Calculated properties

Sr4Ta2O9 (space group P63/m, #176); r2SCAN; hole mass (in the ab plane): 5.6 m_e; hole mass (along c): 13 m_e
ZnInAlTeSe3 (space group P1, #1); r2SCAN+rVV10; hole mass (at 2° from [11−1]): 0.19 m_e; hole mass (at 12° from [111]): 1.1 m_e; hole mass (along [1−10]): 5.4 m_e
ZnVP2O7 (space group P-1, #2); r2SCAN+U; hole mass (at 19° from [110]): 21 m_e; hole mass (at 26° from the normal to the bc plane): 26 m_e
C18H14FNO3S (space group P-1, #2); r2SCAN+rVV10; hole mass (at 14° from the normal to the bc plane): 12 m_e; hole mass (at 23° from the normal to the ac plane): 16 m_e; hole mass (at 11° from [01−1]): 42 m_e
Na5OI2Br (space group Immm, #71); r2SCAN+rVV10; hole mass (along a): 2.6 m_e; hole mass (along c): 23 m_e; hole mass (along b): 36 m_e
KSrPrBr6 (space group P-31c, #163); r2SCAN+rVV10; hole mass (in the ab plane): 8.9 m_e; hole mass (along c): 1.2 m_e
AgPd2F6 (space group C2/m, #12); r2SCAN; hole mass (at 7° from the normal to the bc plane): 1.9 m_e; hole mass (at 7° from c): 4.9 m_e; hole mass (along b): 5.3 m_e
Sn2MoO6 (space group P321); r2SCAN+U; hole mass (in the ab plane): 8.6 m_e; hole mass (along c): 24 m_e
FeOsO4 (space group I41md, #109); r2SCAN+U; hole mass (in the ab plane): 1.1 m_e; hole mass (along c): 1.3 m_e
Hf2ZrN4 (space group Cmcm, #63); r2SCAN; hole mass (along c): 0.39 m_e; hole mass (along b): 2.1 m_e; hole mass (along a): 3.9 m_e
K2LaUTe4 (space group P2/m, #10); r2SCAN+rVV10; hole mass (along b): 1.9 m_e; hole mass (at 4° from a): 8.0 m_e
Ba3Sc2O6 (space group I4/mmm, #139); r2SCAN; hole mass (in the ab plane): 1.1 m_e
SrAlOsO5 (space group C2/c, #15); r2SCAN; hole mass (along c): 0.79 m_e; hole mass (normal to the bc plane): 15 m_e; hole mass (along b): 32 m_e
LaZn3As3 (space group R-3); r2SCAN; hole mass (in the ab plane): 0.36 m_e; hole mass (along c): 0.73 m_e
TlScCl4 (space group P2/c); r2SCAN+rVV10; hole mass (at 2° from [101]): 0.71 m_e; hole mass (along b): 1.2 m_e; hole mass (at 4° from [10−1]): 7.8 m_e
Tl2CuMnBr5 (space group Cmc21, #36); r2SCAN+U+rVV10; hole mass (along a): 1.5 m_e; hole mass (along c): 6.8 m_e